Crystal; Space group; System; Theory; Remark; Result
Ta4V2Si5; C2/c; Sb at the Si position (next to 3 Si, 5 Ta and 2 V), on 1 of 20 sublattice sites; r2SCAN+SOC; -; near-Fermi-level density of states (DOS, window half-width ≈ 0.4 eV) 0.529 states/eV per atom
TiTa2NbC4; P4mm; (110) surface, 8.8 Å thick film; BEEF-vdW; doubtful: it includes the strain energy of another functional's geometry; E_surf 1.61 J/m²
PdAuIn2; Fm-3m; (110) surface, 9.4 Å thick film; MACE-MPA-0 (machine-learned potential); -; E_surf 0.41 J/m²
Fe2Co4Pd3Pt3; Cm; -; SevenNet-l3i5 (machine-learned potential); -; V/N 13.7 A^3/atom
CaMg2CdSe4; I4/mmm; -; DFT-LDA; -; formation energy from the elements -1.24 eV atom⁻¹
PdZnF4; I-4; -; GGA-PBEsol; -; "lattice parameter a 6.516 Å; cell parameter along the c axis 4.372 Å"
InAlS3; C2/m; neutral Al-on-In antisite, 30-atom simulation cell, with respect to the elemental phases; r2SCAN+D3(BJ)-ATM; -; defect formation energy -0.98 eV
Ag2ZnSiSe2Te2; Fmm2; -; r²SCAN; -; formation energy from the elements -0.30 eV atom⁻¹
ordered Hf0.25Zr0.75N; P4/mmm; (110) surface, 6.8 Å thick film; r2SCAN+SOC; -; near-Fermi-level density of states (DOS, window half-width ≈ 0.2 eV) 0.315 states/eV per atom
RuNi8; I4/mmm; (101) surface, 12.7 Å thick film; r²SCAN; -; E_surf 2.55 J/m²
tantalum disilicide; P3212; Sc at the Ta position, on 1 of 9 sublattice sites; HISS; -; near-Fermi-level density of states (DOS, window half-width ≈ 0.4 eV) 0.206 states/eV per atom
Rb2PdF3Br; Amm2; (110) surface, 7.2 Å film; r²SCAN; -; "mean distance to the closest neighbouring atom 2.228 Å; height difference between the highest and lowest nuclei in the film 6.810 Å; minimum distance between any two atoms 1.964 Å"
CsCuS; Cmcm; (100) surface, 7.9 Å thick film; optPBE-vdW; doubtful: the gap is so narrow that the bands may be crossed or inverted; calculated bandgap 0.03 eV
Sc3AuO6; P-1; (100) surface, 9.6 Å film; MS-B86bl; -; ionization potential (IP) 5.50 eV
In4Ga4Se7Te; Pm; neutral In vacancy (site 3 of 4), 32-atom simulation cell, with respect to the elemental phases; rVV10; -; defect formation energy 2.16 eV
MnRuFeAl; R3m; -; HSE; -; "near-Fermi-level density of states (DOS, window half-width ≈ 0.4 eV) 0.412 states/eV per atom; spin polarization near the Fermi level -19.71 %; largest single-site spin moment (m_max) 3.881 μ_B"
Ta3TiVC5; R3m; Zr substituting for Ta (site 3 of 3), 1 in 12; r²SCAN; doubtful: the cells may differ in a second way, such as a distortion that only some of them made, so their differences needn't come from the stated change; substitution energy E_sub -0.54 eV
MgNi3; P-4m2; neutral Mg-on-Ni antisite (16-fold site), 24-site supercell; GGA-PBEsol; -; near-Fermi-level density of states (DOS, window half-width ≈ 0.4 eV) 0.956 states/eV per atom
Pb7HgTe8; Pmmm; Se at the Te position (site 1 of 5), on 1 of 16 sublattice sites; optB86b-vdW; -; calculated ε(lowest unoccupied) − ε(highest occupied) 0.109 eV
InAlTe3; P21/c; (010) surface, 4.1 Å thick film; r²SCAN; -; E_surf 0.24 J/m²
Ga2SeS; Pmn21; sheet, 1 layer; r2SCAN+D3(BJ); -; CBM depth below vacuum 3.62 eV
InAl3B2P6; P3m1; neutral P vacancy (site 6 of 6), 36-site supercell; r2SCANh; -; "calculated ε(lowest unoccupied) − ε(highest occupied) 0.771 eV; net μ_spin per cell 1 μ_B; largest single-site spin moment (m_max) 0.170 μ_B"
Mg11MnB4N12; I4/mmm; middle one of the dopant pairs; GGA-PBEsol; -; "net μ_spin per cell 10 μ_B; largest single-site spin moment (m_max) 3.737 μ_B; pairwise interaction energy ΔE_int (positive = repulsive) 0.240 eV"
SrAgCrTe3; P21/m; -; PET-OMat-S (machine-learned potential); -; wavenumber of the lowest-lying optical phonon at the Brillouin zone centre (negative if imaginary) 29.66 1/cm
Ba4PdAg3; Pmm2; Au at the Pd position, on 1 of 4 sublattice sites; HSE; -; near-Fermi-level density of states (DOS, window half-width ≈ 0.4 eV) 0.604 states/eV per atom
Mg8AuAl2; Immm; (001) surface, 21.4 Å film; HSE; -; workfunction 3.98 eV
LiBaGaP2; C2/m; (110) surface, 7.6 Å film; GGA-PBEsol; -; CBM depth below vacuum 3.18 eV
Ba4GaTaO8; Cmmm; As substituting for O (next to 1 Ga and 1 Ta), 1 in 24; PBE0; doubtful; calculated maximum bandgap in the neighbourhood of the Fermi energy 2.182 eV
CsRb2CdF5; Immm; -; SevenNet-l3i5 (machine-learned potential); -; elastic Debye temperature θ_D 203.0 K
WMo3S4Se4; P-6m2; neutral Se vacancy (next to 3 Mo), 36-atom cell, from the pure elements; PET-MAD-S 1.6+D3(BJ) (machine-learned potential); -; defect formation energy 2.49 eV
Mg3Y3Cu2Ga; P-62m; Zn at the Mg position, on 1 of 9 sublattice sites; SG4; -; near-Fermi-level density of states (DOS, window half-width ≈ 0.4 eV) 0.677 states/eV per atom
Y2Sc3AlN6; Pm; neutral Y vacancy (site 1 of 2), 24-atom simulation cell, with respect to the elemental phases; HSE; doubtful: it includes the strain energy of another functional's geometry; defect formation energy 10.21 eV